Calculated properties

1. Ba₂GeS (Pnma): r2SCAN+rVV10 magnetization M 0.00 μB per atom
2. Pt₂MgSc (P4/mmm): DFT-r2SCAN theoretical VBM–CBM gap 0.00 eV